First-principles data

## FePd3 (P63/mmc)
r2SCAN results
states at the Fermi level per eV per atom of its element (Fe 3d): 0.17
states at the Fermi level per eV per atom of its element (Pd 4d): 0.42

## bis(hydrazine)manganese(II) chloride (C2/m)
r²SCAN+rVV10 results
formation energy: -0.52 eV per atom

## ordered In0.5Ga0.5 (Pmmn)
r2SCAN results
colour CIELAB (L*): 96
colour CIELAB (a*): 0.00
colour CIELAB (b*): 0.00
colour CIELAB (C*): 1

## Ruddlesden–Popper Ba3Zr2O7
r2SCAN results
shear modulus: 70.5 GPa
Young's modulus: 179 GPa
Poisson ratio: 0.27
density: 6.08 g/cm³
hydrostatic bulk modulus: 130 GPa
universal anisotropy index: 0.25